Q: What does r2SCAN+rVV10 give for rutile TiO2 with 1 Ge for Ti in 8 formula units ((001) film at 0% biaxial strain, space group C2/m) (remark: not checked against measurements)?
A: The average Ti bond length is 1.950 Å, the shortest nearest-neighbour bond length at Ti sites is 1.883 Å, the ECoN(Ti) is 5.9, the maximum atomic displacement of Ti relative to its ideal position is 0.10 Å, the average Ge bond length is 1.904 Å and the shortest nearest-neighbour bond length at Ge sites is 1.888 Å.

Q: What does r2SCAN+rVV10 give for a rutile TiO2 supercell (8 formula units) with 1 Ba substituting for Ti and 2 F for O (lowest-energy configuration found, zero stress, space group Imm2) (remark: not checked against measurements; the rutile cell is partly reconstructed)?
A: The average Ti bond length is 1.918 Å, the shortest nearest-neighbour bond length at Ti sites is 1.811 Å, the ECoN(Ti) is 5.2, the maximum atomic displacement of Ti relative to its ideal position is 0.68 Å, the average Ba bond length is 2.552 Å and the shortest nearest-neighbour bond length at Ba sites is 2.413 Å.

Q: What does r2SCAN+rVV10 give for a rutile-based superlattice of TiO2 and SnO2 layered parallel to the (001) plane (3 and 3 cation planes in turn, stress-free, space group Amm2) (remark: not checked against measurements)?
A: The average Ti bond length is 1.960 Å, the shortest nearest-neighbour bond length at Ti sites is 1.873 Å, the ECoN(Ti) is 5.8, the maximum atomic displacement of Ti relative to its ideal position is 0.12 Å, the average Sn bond length is 2.053 Å and the shortest nearest-neighbour bond length at Sn sites is 2.019 Å.

Q: What does r2SCAN+rVV10 give for anatase TiO2 with 1 Lu for Ti and 1 interstitial H in 8 formula units (lowest arrangement found, stress-free, space group Cm) (remark: not checked against measurements)?
A: The average Ti bond length is 1.941 Å, the ECoN(Ti) is 5.7, the average Lu bond length is 2.152 Å, the ECoN(Lu) is 5.8, the average H bond length is 0.973 Å and the ECoN(H) is 1.

Task: estimate the r2SCAN+rVV10 result for Ruddlesden-Popper Sr2TiO4 with 2 La for Sr and 2 Al for Ti in 4 formula units (lowest arrangement found, stress-free, space group Pmma) (remark: not checked against measurements).
Answer: average Ti bond length 1.951 Å, shortest nearest-neighbour bond length at Ti sites 1.935 Å, ECoN(Ti) 5.9, maximum atomic displacement of Ti relative to its ideal position 0.04 Å and maximum atomic displacement of O relative to its ideal position 0.21 Å

Q: What does r2SCAN+rVV10 give for barium- and fluorine-doped TiO2 anatase (1 Ba in place of titanium and 2 F in place of oxygen in 16 formula units) (lowest-energy arrangement identified, zero stress, space group P-4m2) (remark: not checked against measurements)?
A: The average Ti bond length is 1.937 Å, the shortest nearest-neighbour bond length at Ti sites is 1.797 Å, the ECoN(Ti) is 5.7, the maximum atomic displacement of Ti relative to its ideal position is 0.28 Å, the average Ba bond length is 2.522 Å and the shortest nearest-neighbour bond length at Ba sites is 2.514 Å.

Task: estimate the r2SCAN+rVV10 result for anatase TiO2 co-doped with 1 Sr substituting for Ti and 2 interstitial H per 8 formula units (relaxed to zero stress, lowest-energy configuration sampled, SG P2) (remark: not checked against measurements).
Answer: average Ti bond length 1.931 Å, shortest nearest-neighbour bond length at Ti sites 1.818 Å, ECoN(Ti) 5.6, maximum atomic displacement of Ti relative to its ideal position 0.27 Å, average Sr bond length 2.468 Å and shortest nearest-neighbour bond length at Sr sites 2.432 Å

Q: What does r2SCAN+rVV10 give for a rutile-based superlattice of TiO2 and SiO2 layered parallel to the (001) plane (2/2 cation-plane stacking, zero stress, P-421m symmetry) (remark: not checked against measurements)?
A: The average Ti bond length is 1.940 Å, the shortest nearest-neighbour bond length at Ti sites is 1.932 Å, the ECoN(Ti) is 6, the maximum atomic displacement of Ti relative to its ideal position is 0.02 Å, the average Si bond length is 1.794 Å and the shortest nearest-neighbour bond length at Si sites is 1.766 Å.